According to HSE06, the La5As4Bi(110) surface in I4/mmm (6.2 Å thick film) has an ionization energy of 3.89 eV.

At the r²SCAN level, the (010) surface of cadmium zinc sulfide (CdZn3S4) in Cm (9.6 Å thick film) shows an ionization energy of 6.32 eV.

According to HSE06, a (100) thin film of Ba2OHI (roughly 12 angstroms thick, using the ordered phase's crystallographic axes, outermost barium atoms replaced by strontium) has an ionization energy of 5.57 eV.

According to HSE06+D3(BJ), the InGaSSe(100) surface in Pmn21 (7.7 Å thick film) has an ionization energy of 6.19 eV.

According to PBEsol, the (010) surface of silver aluminum sulfide (AgAlS2) in Pna21 (7.9 Å thick film) has an ionization energy of 6.09 eV.

According to r²SCAN, the (100) surface of Cs2MoOBr5 in I4mm (11.2 Å film) has an ionization energy of 5.91 eV.

At the HSE12s level, the (100) surface of rubidium barium bromide (RbBaBr3) in Pmmn (12.2 Å thick film) shows an ionization energy of 6.35 eV.

According to HSE06, the Ga3NPAs(100) surface in Imm2 (7.4 Å thick film) has an ionization energy of 5.15 eV.

At the HSE06 level, the (100) surface of VCu3O6 in Cmc21 (7.9 Å film) shows an ionization energy of 8.02 eV.

At the optB88-vdW level, the (110) surface of magnesium copper phosphide (MgCuP) in F-43m (10.2 Å thick film) shows an ionization energy of 3.89 eV.

According to r²SCAN, the (11-20) surface of La2CoAlO6 in R-3 (5.4 Å film) has an ionization energy of 5.40 eV.

According to HSE06, the (11-20) surface of V3AgS6 in R-3 (5.5 Å film) has an ionization energy of 5.73 eV.

At the PBEsol level, the (001) surface of lithium oxide (LiO) in Pnma (6.2 Å thick film) shows an ionization energy of 3.80 eV.

At the PBEsol level, a 2D slab of indium aluminum chloride (InAlCl6) shows an ionization energy of 7.93 eV.

According to r²SCAN, the In5P4Sb(100) surface in Imm2 (8.5 Å thick film) has an ionization energy of 5.29 eV.

According to HSEsol, the (110) surface of NaPSe3 in C2/m (12.0 Å film) has an ionization energy of 6.17 eV.

At the PBEsol level, the Bi2SO6(001) surface in C2/c (15.6 Å thick film) shows an ionization energy of 5.74 eV.

At the r2SCAN+rVV10 level, the (001) surface of γ-MnO2 in C2/m (15.0 Å film) (remark: not the ground state) shows an ionization energy of 7.35 eV.

At the HLE17 level, the (010) surface of beryllium zinc telluride (BeZnTe2) in Pna21 (12.4 Å thick film) shows an ionization energy of 6.69 eV.

According to BLYP, the CdHg4Se3Te2(100) surface in Imm2 (8.9 Å thick film) has an ionization energy of 4.94 eV.

At the PBEsol level, the (11-20) surface of copper bismuth sulfide (CuBiS2) in R-3m (10.4 Å thick film) shows an ionization energy of 4.86 eV.

According to rev-vdW-DF2, a 2D slab of GeBiSbTe4 in Pm (layer number N = 1) (remark: doubtful) has an ionization energy of 5.36 eV.

According to rVV10, a 2D slab of B2S2O9 in C2 (3 layers thick) has an ionization energy of 9.52 eV.

According to LDA, the (10-10) surface of strontium calcium oxide (SrCa2O3) in P-3m1 (6.0 Å thick film) has an ionization energy of 1.63 eV.

At the HSE06 level, the (100) surface of potassium sodium phosphide (KNa2P) in Pmmn (19.6 Å thick film) shows an ionization energy of 3.46 eV.

According to r²SCAN, the CaLaAsSe(11-20) surface in R3m (6.4 Å thick film) has an ionization energy of 3.56 eV.

According to PBEsol, the (001) surface of potassium cadmium tin sulfide (K2CdSnS4) in I-42m (6.7 Å thick film) has an ionization energy of 6.20 eV.

According to HSE06+D3(BJ), a 2D slab of ZrSeHI in R3m (layer number N = 1) (remark: doubtful) has an ionization energy of 4.99 eV.

According to HSE06, the (10-10) surface of Cu2FeAlO4 in P-3m1 (12.2 Å film) (remark: doubtful: this k-mesh is coarse for a metal) has an ionization energy of 5.60 eV.

According to BLYP, the (11-20) surface of MgCd2ZnS4 in R3m (10.0 Å film) has an ionization energy of 5.81 eV.

According to HSE06, a 2D slab of CoTeBr in C2/m (2 layers thick) has an ionization energy of 5.80 eV.

According to HSE06, the (010) surface of Cd3SSeTe in Cc (7.5 Å film) has an ionization energy of 6.09 eV.